At the ωB97M-V//ωB97X-D3(BJ) level, gas-phase dissociative attachment (e + RuCl₂(CO)₄ → CO + RuCl₂(CO)₃⁻) (remark: not checked against measurements) shows a thermochemical threshold energy at 0 K of -1.56 eV. At the CCSD(T)//ωB97X-D3(BJ) level, the gas-phase dissociative electron attachment e⁻ + AlMe(NEtMe) → AlMe + NEtMe⁻ (remark: not checked against measurements) shows a thermochemical threshold energy at 0 K of 1.75 eV. According to ωB97M-V//ωB97X-D3(BJ), dissociative electron capture by gaseous AuCl(CO) to give Au(CO)⁻ and atomic chlorine (remark: not checked against measurements; unsure, as CCSD(T) disagrees) has a thermochemical threshold energy at 0 K of 3.14 eV. At the B2GP-PLYP-D3(BJ)//ωB97X-D3(BJ) level, the gas-phase dissociative ionization e⁻ + MoEtCl → MoEt + Cl⁺ + 2 e⁻ (remark: not checked against measurements) shows a thermochemical threshold energy at 0 K of 17.34 eV. According to PBE0-D3(BJ)//ωB97X-D3(BJ), the gas-phase ion-pair formation e⁻ + TiCl3(NCO) → TiCl3⁺ + NCO⁻ + e⁻ (remark: not checked against measurements) has a thermochemical threshold energy at 0 K of 9.54 eV. At the PBE0-D3(BJ)//ωB97X-D3(BJ) level, the gas-phase dissociative ionization e⁻ + AlH2(nPr) → AlH(nPr)⁺ + H + 2 e⁻ (remark: not checked against measurements) shows a thermochemical threshold energy at 0 K of 9.64 eV. According to CCSD(T)//ωB97X-D3(BJ), the gas-phase dissociative electron attachment e⁻ + SnH2(OH) → SnH2⁻ + OH (remark: not checked against measurements) has a thermochemical threshold energy at 0 K of 1.56 eV. At the ωB97M-V//ωB97X-D3(BJ) level, the gas-phase dissociative electron attachment e⁻ + Mo(SiH3)F5 → MoF5⁻ + SiH3 (remark: not checked against measurements) shows a thermochemical threshold energy at 0 K of -2.37 eV. According to PBE0-D3(BJ)//ωB97X-D3(BJ), the gas-phase dissociative electron attachment e⁻ + SiMe(OEt)2 → SiMe(OEt)⁻ + OEt (remark: not checked against measurements; a structure keeps a stray imaginary mode) has a thermochemical threshold energy at 0 K of 3.06 eV. At the CCSD(T)//ωB97X-D3(BJ) level, the gas-phase dissociative ionization e⁻ + SiCpH2 → SiCpH⁺ + H + 2 e⁻ (remark: not checked against measurements) shows a thermochemical threshold energy at 0 K of 9.72 eV. At the PBE0-D3(BJ)//ωB97X-D3(BJ) level, the reaction SiHBr₃(g) + e⁻ → SiHBr₂(g) + Br⁻(g) (remark: not checked against measurements) shows a thermochemical threshold energy at 0 K of 0.54 eV. According to r2SCAN-D4//ωB97X-D3(BJ), the gas-phase dissociative ionization e⁻ + TiI4 → TiI3⁺ + I + 2 e⁻ (remark: not checked against measurements; includes a large, rough spin-orbit shift) has a thermochemical threshold energy at 0 K of 10.70 eV. At the ωB97M-V//ωB97X-D3(BJ) level, the gas-phase dissociative ionization e⁻ + BMe(NEtMe) → BMe + NEtMe⁺ (rearranged) + 2 e⁻ (remark: not checked against measurements) shows a thermochemical threshold energy at 0 K of 9.18 eV. According to B2GP-PLYP-D3(BJ)//ωB97X-D3(BJ), the reaction CO(OH)₂(g) + e⁻ → HOCO₂(g) + H⁻(g) (parent molecule: carbonic acid) (remark: not checked against measurements) has a thermochemical threshold energy at 0 K of 4.21 eV. According to PBE0-D3(BJ)//ωB97X-D3(BJ), the gas-phase dissociative electron attachment e⁻ + PH2Me → PHMe + H⁻ (remark: not checked against measurements) has a thermochemical threshold energy at 0 K of 2.70 eV. According to B2GP-PLYP-D3(BJ)//ωB97X-D3(BJ), the gas-phase dissociative ionization e⁻ + TaCl5(py) → TaCl5⁺ + pyridine + 2 e⁻ (py: pyridine) (remark: not checked against measurements) has a thermochemical threshold energy at 0 K of 11.66 eV.